Calculated properties

Compound	Symmetry	Case	Theory	Result	experiment
Ga3In5Pt4	P-43m	-	MACE-MPA-0 (machine-learned potential)	lowest zone-centre optic mode frequency (negative when imaginary) 49.96 cm⁻¹	-
rock-salt BaS	-	+1% axial strain in the [110] direction	PET-OMAD-S (machine-learned potential)	lowest zone-centre optic mode frequency (negative when imaginary) 139.5 cm⁻¹	-
Hf2GeO6	Immm	-	GGA-PBEsol	lowest zone-centre optic mode frequency (negative when imaginary) -289.5 cm⁻¹	-
WSSe	-	sheet, +0.8% biaxial strain in its plane	GGA-PBEsol	lowest zone-centre optic mode frequency (negative when imaginary) 201.3 cm⁻¹	-
Ti2CCl2 MXene	-	-	r2SCAN+rVV10	lowest zone-centre optic mode frequency (negative when imaginary) 146.8 cm⁻¹	-
AlAsO4	I-4	-	GGA-PBE	lowest zone-centre optic mode frequency (negative when imaginary) 131.1 cm⁻¹	-
Cd2AsBr	P3m1	biaxially strained by +1% in the (0001) plane	GGA-PBEsol	lowest zone-centre optic mode frequency (negative when imaginary) 32.08 cm⁻¹	-
defect chalcopyrite Ga2HgS4	-	+1% axial strain in the [001] direction	GGA-PBEsol	lowest zone-centre optic mode frequency (negative when imaginary) 59.65 cm⁻¹; average high-frequency dielectric constant 6.900; mean long-wavelength refractive index 2.627	unstrained Ga2HgS4 (I-4): refractive index 2.71 (at 514.5 nm, along c, 298 K)
ZnCdO2	P4/mmm	with the lattice vectors of MgZnO2	MACE-MPA-0 (machine-learned potential)	lowest zone-centre optic mode frequency (negative when imaginary) 89.17 cm⁻¹	-
anti-CdI2-type Ta2C	-	+2.4% biaxial (0001) strain at constant perpendicular cell length	LDA	lowest zone-centre optic mode frequency (negative when imaginary) 121.4 cm⁻¹	-
CrFeCo3Cu3	P-4m2	-	MACE-MPA-0 (machine-learned potential)	lowest zone-centre optic mode frequency (negative when imaginary) 119.6 cm⁻¹	-
Cs2SeBr6	Fm-3m	+1% biaxial strain in the (001) plane	GGA-PBEsol	lowest zone-centre optic mode frequency (negative when imaginary) 34.88 cm⁻¹; average high-frequency dielectric constant 4.429; mean long-wavelength refractive index 2.104; optical birefringence (extraordinary minus ordinary) 0.006	-